## bare Mo(110) versus bare amorphous Al2O3, initial uptake of MoCl5 after the inhibitor aniline (100 Pa; a layer with a one-molecule gap in each cell wherever it stays), precursor partial pressure 10 Pa
transition-state theory on optB88-vdW//r²SCAN+rVV10 (no better than guessing on published processes) results
remark: r2SCAN+rVV10 missed its lab check on sticking probabilities; first steps on ideal surfaces, not a film's selectivity; one patch of a glass that a learned potential made; this approach missed its lab check on selectivity; uptake on Mo(110) may be too high; uptake on bare Al2O3 may be too high
log10 of the uptake rate on Mo(110) over that on bare Al2O3 (250 °C): 0.0
log10 of the uptake rate on Mo(110) over that on bare Al2O3 (400 °C): 0.0
log10 of the uptake rate on Mo(110) over that on bare Al2O3 (550 °C): 0.3